Formula, Symmetry, System, Method, Remark, Result
monoclinic zirconium dioxide, -, "V_O–V_Zr complex, charge -2, on the O site with 3 Zr at 2.05 to 2.16 Å, atom: O with 2 Zr at 1.94 to 2.02 Å, 2.1 Å from the defect", PBEsol ΔSCF on r2SCAN geometries, such values missed their lab check, O 1s XPS chemical shift vs. the equivalent site in the defect-free crystal -1.18 eV; O 1s BE shift referenced to the mean over O sites in the pristine host -1.40 eV
amorphous In-Ga-Zn-O (In:Ga:Zn = 2:1:1), -, "O atom (neighbours Zn at 1.95 Å (which has 4 O), In at 2.03 Å (6 O), In at 2.06 Å (5 O); 2.58 Å from the defect) at interstitial H (charge -1; as H on metal; nearest metals Ga at 1.6 Å, In at 2.1 Å, Ga at 2.9 Å, Ga at 3.3 Å and Ga at 3.7 Å)", LAK ΔSCF on r2SCAN geometries, "not checked against measurements; a learned potential made the glass; usually not the lowest form at this charge; includes a lasting rearrangement of the glass; without the cell's charged background, about 0.2 eV higher per unit of positive charge", O 1s core-level binding energy shift relative to the O average in the defect-free film -0.55 eV
4H-SiC, P63mc, "interstitial O, 4H polytype, charge 0, on the C site with 4 Si at 1.88 to 1.90 Å, atom: O with 1 C at 1.41 Å and 2 Si at 1.59 to 2.00 Å, part of the defect", r2SCAN ΔSCF, such values missed their lab check, O 1s core-level binding energy shift relative to substitutional O on the C site in charge state +2 -2.25 eV; O 1s initial-state CLS vs. O_C (q = +2) -3.08 eV; final-state contribution to the O 1s core-level shift relative to O on the C site in charge state +2 0.83 eV
a-Al2O3/β-Ga2O3(-201), -, O atom (bonded to 2 Al at 1.94 to 2.06 Å and 2 Ga at 1.94 to 2.02 Å; 0.7 Å into the amorphous Al2O3 from the interface) in a stack, HSE06 ΔSCF, atoms' shifts narrowly missed their lab check; one small model of the interface; the glass has partly ordered; includes this model's interface dipole, O 1s core-level shift relative to the mean binding energy inside the β-Ga2O3 0.05 eV
a-HfO2 between two TiN(001) contacts (5.2 extra O/nm²), -, O atom (bonded to 1 Ti at 1.96 Å and 2 Hf at 2.09 to 2.24 Å; 2.3 Å from the defect's centre; 2.1 Å into the amorphous HfO2 from the electrode's outer plane) at an O vacancy (2.1 Å into the amorphous HfO2 from the electrode's outer plane) in a stack, LAK ΔSCF on r2SCAN geometries, "atoms' shifts narrowly missed their lab check; one small model of the interface; the stack has a lower, rebuilt form; the shift's zero is unsure by a few tenths of an eV", O 1s XPS chemical shift from the mean binding energy 3–5.5 Å from the metal electrode in defect-free amorphous HfO2 0.60 eV
non-crystalline In-Ga oxide of metal composition In:Ga = 1:1, -, O atom (of those within 4 Å) whose 1s level changes most at an O vacancy holding one H (charge +1), r2SCAN ΔSCF, "not checked against measurements; a learned potential made the glass; without the cell's charged background, about 0.2 eV higher per unit of positive charge; some sites include a lasting rearrangement of the glass", "mean O 1s binding energy of 12 sites minus that of all O atoms in the defect-free film 0.04 eV; shift in O 1s core-electron binding energy (ΔCEBE) from the O average of the film without defects, minimum of 12 sites -0.32 eV; highest of 12 site-resolved oxygen 1s binding-energy shifts, with the oxygen mean in the defect-free film taken as zero 0.57 eV"
amorphous In-Ga-Zn-O (In:Ga:Zn = 1:3:6), -, "O atom (neighbours Ga at 1.84 Å (which has 4 O), Ga at 1.96 Å (3 O), Zn at 2.08 Å (4 O), Zn at 2.14 Å (5 O); 3.02 Å from the defect) at an O vacancy holding two H (charge 0; as two H on metals; the missing O was bonded to 1 Ga and 3 Zn; nearest metals Zn at 2.0 Å, Zn at 2.1 Å, Ga at 2.6 Å, Zn at 2.8 Å and Zn at 3.3 Å)", HSE06 ΔSCF on r2SCAN geometries, not checked against measurements; a learned potential made the glass, O 1s core-level binding energy shift relative to the O average in the defect-free film 0.67 eV
amorphous In-Ga-Zn-O (In:Ga:Zn = 4:2:3), -, "O atom (neighbours Zn at 1.91 Å (which has 4 O), In at 2.11 Å (5 O), In at 2.14 Å (6 O), Zn at 2.26 Å (5 O)), non-defective cell, melt-quench realization 5", LAK ΔSCF on r2SCAN geometries, not checked against measurements; a learned potential made the glass, O 1s core-level binding energy shift relative to the O average in the defect-free film -0.30 eV